| formula | space group | method | result |
|---|---|---|---|
| CrMn2Ru5 intermetallic | Cm | DFT-r2SCAN | avg. Bader vol. (Cr) 10.1 Å³; avg. Bader vol. (Mn) 10.5 Å³; avg. Bader vol. (Ru) 15.3 Å³ |
| ZrTiAl intermetallic | Cmcm | DFT-r2SCAN | avg. Bader vol. (Zr) 18.9 Å³; avg. Bader vol. (Ti) 14.6 Å³; avg. Bader vol. (Al) 22.6 Å³ |
| CuFeSe4 (copper iron selenide) | P2/m | DFT-r2SCAN | avg. Bader vol. (Cu) 12.2 Å³; avg. Bader vol. (Fe) 11.4 Å³; avg. Bader vol. (Se) 23.4 Å³ |
| Ca6Ag5Sn intermetallic | Immm | DFT-r2SCAN | avg. Bader vol. (Ca) 15.1 Å³; avg. Bader vol. (Ag) 34.7 Å³; avg. Bader vol. (Sn) 42.4 Å³ |
| K3AgS2 (potassium silver sulfide) | R-3c | r2SCAN+rVV10 | avg. Bader vol. (K) 23.3 Å³; avg. Bader vol. (Ag) 32.6 Å³; avg. Bader vol. (S) 41.2 Å³ |
| Ta4AuGaC2 (tantalum gold gallium carbide) | P-6m2 | DFT-r2SCAN | avg. Bader vol. (Ta) 13.3 Å³; avg. Bader vol. (Au) 21.9 Å³; avg. Bader vol. (Ga) 18.7 Å³; avg. Bader vol. (C) 11.0 Å³ |
| Cs2Tl4O7 (cesium thallium oxide) | P-31m | DFT-r2SCAN | avg. Bader vol. (Cs) 30.1 Å³; avg. Bader vol. (Tl) 17.5 Å³; avg. Bader vol. (O) 14.8 Å³ |
| MnPd5Au6 intermetallic | Immm | DFT-r2SCAN | avg. Bader vol. (Mn) 10.8 Å³; avg. Bader vol. (Pd) 15.4 Å³; avg. Bader vol. (Au) 17.7 Å³ |
| Cs2MnSe3 | Cmcm | r2SCAN+rVV10 | avg. Bader vol. (Cs) 38.2 Å³; avg. Bader vol. (Mn) 11.7 Å³; avg. Bader vol. (Se) 36.8 Å³ |
| Sr2ZnUS5 (strontium zinc uranium sulfide) | Cmc21 | DFT-r2SCAN | avg. Bader vol. (Sr) 19.0 Å³; avg. Bader vol. (Zn) 13.0 Å³; avg. Bader vol. (U) 19.3 Å³; avg. Bader vol. (S) 29.5 Å³ |
| Nb3AsTe3 | P63/m | DFT-r2SCAN | avg. Bader vol. (Nb) 15.5 Å³; avg. Bader vol. (As) 22.1 Å³; avg. Bader vol. (Te) 32.4 Å³ |
| GaHfSe (gallium hafnium selenide) | P4/nmm | DFT-r2SCAN | avg. Bader vol. (Ga) 18.9 Å³; avg. Bader vol. (Hf) 14.2 Å³; avg. Bader vol. (Se) 23.5 Å³ |
| TlGdSe2 (thallium gadolinium selenide) | R-3m | r2SCAN+rVV10 | avg. Bader vol. (Tl) 30.7 Å³; avg. Bader vol. (Gd) 17.6 Å³; avg. Bader vol. (Se) 34.0 Å³ |
| La3Mg2Pt3In intermetallic | Amm2 | DFT-r2SCAN | avg. Bader vol. (La) 22.7 Å³; avg. Bader vol. (Mg) 7.8 Å³; avg. Bader vol. (Pt) 35.2 Å³; avg. Bader vol. (In) 24.0 Å³ |
| Ba5IrBr5 (barium iridium bromide) | C2/m | r2SCAN+rVV10 | avg. Bader vol. (Ba) 30.2 Å³; avg. Bader vol. (Ir) 49.0 Å³; avg. Bader vol. (Br) 44.0 Å³ |
| Zr3Pt2Ga4 intermetallic | C2/m | DFT-r2SCAN | avg. Bader vol. (Zr) 14.6 Å³; avg. Bader vol. (Pt) 23.4 Å³; avg. Bader vol. (Ga) 16.4 Å³ |
| SrY2Pt9 intermetallic | R-3m | DFT-r2SCAN | avg. Bader vol. (Sr) 16.8 Å³; avg. Bader vol. (Y) 14.6 Å³; avg. Bader vol. (Pt) 19.7 Å³ |
| Cd3GeO5 | P4/nmm | DFT-r2SCAN | avg. Bader vol. (Cd) 15.4 Å³; avg. Bader vol. (Ge) 7.9 Å³; avg. Bader vol. (O) 13.7 Å³ |
| Ba2InBi2 intermetallic | P4/mbm | r2SCAN+rVV10 | avg. Bader vol. (Ba) 30.6 Å³; avg. Bader vol. (In) 42.7 Å³; avg. Bader vol. (Bi) 43.6 Å³ |
| SrSc5In3 | P63/mcm | DFT-r2SCAN | avg. Bader vol. (Sc) 15.4 Å³; avg. Bader vol. (Sr) 19.5 Å³; avg. Bader vol. (In) 42.5 Å³ |
| TaNbWMn intermetallic | F-43m | DFT-r2SCAN | avg. Bader vol. (Ta) 15.3 Å³; avg. Bader vol. (Nb) 14.2 Å³; avg. Bader vol. (W) 19.7 Å³; avg. Bader vol. (Mn) 13.7 Å³ |
| K2Pu2Cl7 (potassium plutonium chloride) | Cmmm | r2SCAN+U | avg. Bader vol. (K) 21.8 Å³; avg. Bader vol. (Pu) 22.4 Å³; avg. Bader vol. (Cl) 33.5 Å³ |
| YCmO4 | R-3m | DFT-r2SCAN | avg. Bader vol. (Y) 12.1 Å³; average Bader volume of Cm 14.1 Å³; avg. Bader vol. (O) 12.8 Å³ |
| C16H17ClO | P-1 | r2SCAN+rVV10 | avg. Bader vol. (C) 9.1 Å³; avg. Bader vol. (H) 6.3 Å³; avg. Bader vol. (O) 19.4 Å³; avg. Bader vol. (Cl) 29.9 Å³ |
| YFe10Si2 (yttrium iron silicide) | Immm | DFT-r2SCAN | avg. Bader vol. (Y) 14.0 Å³; avg. Bader vol. (Fe) 12.3 Å³; avg. Bader vol. (Si) 15.5 Å³ |
| Na3BrCl2 | P-3m1 | DFT-r2SCAN | avg. Bader vol. (Na) 9.3 Å³; avg. Bader vol. (Br) 40.7 Å³; avg. Bader vol. (Cl) 36.0 Å³ |
| LiPbScO4 (lithium lead scandium oxide) | Imma | DFT-r2SCAN | avg. Bader vol. (Li) 3.7 Å³; avg. Bader vol. (Pb) 13.9 Å³; avg. Bader vol. (Sc) 8.4 Å³; avg. Bader vol. (O) 16.4 Å³ |
| HgMnF2 (mercury manganese fluoride) | R-3m | r2SCAN+U+rVV10 | avg. Bader vol. (Hg) 35.0 Å³; avg. Bader vol. (Mn) 10.8 Å³; avg. Bader vol. (F) 15.5 Å³ |
| CaLaAuSi3 (calcium lanthanum gold silicide) | Fmmm | DFT-r2SCAN | avg. Bader vol. (Ca) 14.3 Å³; avg. Bader vol. (La) 22.4 Å³; avg. Bader vol. (Au) 28.2 Å³; avg. Bader vol. (Si) 22.4 Å³ |
| Y2MgTe4 (yttrium magnesium telluride) | C2/m | r2SCAN+rVV10 | avg. Bader vol. (Y) 16.3 Å³; avg. Bader vol. (Mg) 6.8 Å³; avg. Bader vol. (Te) 46.1 Å³ |
| Y11Ir4In9 intermetallic | Cmmm | DFT-r2SCAN | avg. Bader vol. (Y) 16.9 Å³; avg. Bader vol. (Ir) 28.6 Å³; avg. Bader vol. (In) 31.6 Å³ |
| Sr2AuBi2 intermetallic | C2/m | r2SCAN+rVV10 | avg. Bader vol. (Sr) 21.2 Å³; avg. Bader vol. (Au) 31.2 Å³; avg. Bader vol. (Bi) 42.1 Å³ |